Computed values

crystal; space group; case; theory; remark; spin population summed over all Sb atoms [electrons]; spin population summed over all Se atoms [electrons]; spin population summed over all Si atoms [electrons]
diamond cubic silicon; Fd3̄m; complex of Se at a substitutional site and Sb at a substitutional site, charge state 0, total spin 1/2, approximate point group C3v; PBEsol on HSE06 geometries; probably depends on the cell's size; 0.01; 0.03; 0.96